DFT results

Formula & System & Functional & Remark & Nuclear quadrupole coupling constant C_Q of ²H [MHz] & EFG asymmetry parameter η \\
\hline
amorphous InGaZnO$_4$ with a low mass density of 5.24 g cm⁻³ & H atom (neighbours Ga at 1.56 Å (which has 3 O); nearest O at 2.81 and 2.81 Å) at interstitial H (charge -1; as H on metal; nearest metals Ga at 1.6 Å, Zn at 3.1 Å, Zn at 3.2 Å, Ga at 3.2 Å and Zn at 3.3 Å) & HSE06 on r2SCAN geometries & such values missed their lab check, which had only other elements; a learned potential made the glass; usually not the lowest form at this charge & 0.076 & 0.04 \\